Calculated properties

1. Zn5Ir4 (I4/mmm), (110)-oriented surface, 22.5 Å thick layer: r2SCAN+SOC (remark: doubtful: it includes the strain energy of another functional's geometry) surface formation energy 2.38 J m⁻²
2. MnAuO3 (P21/m), (100) surface, 4.4 Å film: HISS (remark: not the ground state; doubtful: it includes the strain energy of another functional's geometry) surface formation energy 0.68 J m⁻²
3. Al2CuAg2 (Imm2), (010)-oriented surface, 7.5 Å thick layer: PET-OMat-S (machine-learned potential) surface formation energy 1.08 J m⁻²
4. LaPtPdAl2 (P4/nmm), (100) surface, 8.7 Å film: PET-MAD-S 1.6 (machine-learned potential) surface formation energy 1.35 J m⁻²
5. Mo2Nb (P-3m1), (10-10)-oriented surface, 15.5 Å thick layer: PET-MAD-S 1.6 (machine-learned potential) surface formation energy 2.96 J m⁻²
6. PuCl3 (P63/m), (0001) surface, 4.2 Å film: r2SCAN surface formation energy 0.11 J m⁻²
7. Ca2Cu3Ga (P63/mmc), (10-10) surface, 9.2 Å film: r2SCAN+D3(BJ) (remark: doubtful: it includes the strain energy of another functional's geometry) surface formation energy 1.05 J m⁻²
8. tantalum(IV) oxide (P2_1/c), (001)-oriented surface, 10.1 Å thick layer: r2SCAN+rVV10 surface formation energy 1.28 J m⁻²
9. Ti2RuNiSb2 (I-42d), (110) surface, 4.2 Å film: r2SCAN+rVV10 surface formation energy 1.82 J m⁻²
10. Zn2Fe (I4/mmm), (110)-oriented surface, 9.1 Å thick layer: MACE-MPA-0 (machine-learned potential) surface formation energy 1.21 J m⁻²
11. Sc6Se2S3 (C2/m), (010) surface, 16.4 Å film: HSE06 (remark: doubtful: it includes the strain energy of another functional's geometry) surface formation energy 0.98 J m⁻²
12. In2Ti (Cmmm), (100)-oriented surface, 4.2 Å thick layer: PBEsol surface formation energy 1.17 J m⁻²
13. Zr6CuAs2 (P-62m), (10-10) surface, 12.8 Å film: PET-OMAD-S (machine-learned potential) surface formation energy 1.68 J m⁻²
14. CuMgP (P6_3mc), (10-10)-oriented surface, 10.2 Å thick layer: SCAN+rVV10 (remark: doubtful: it includes the strain energy of another functional's geometry) surface formation energy 1.20 J m⁻²
15. TaCo5 (Cmmm), (100) surface, 3.6 Å film: HSE06 (remark: doubtful: it includes the strain energy of another functional's geometry) surface formation energy 1.93 J m⁻²
16. Ti2Pt3Zn (C2/m), (100) surface, 4.1 Å film: r2SCAN+rVV10 (remark: doubtful: it includes the strain energy of another functional's geometry) surface formation energy 2.17 J m⁻²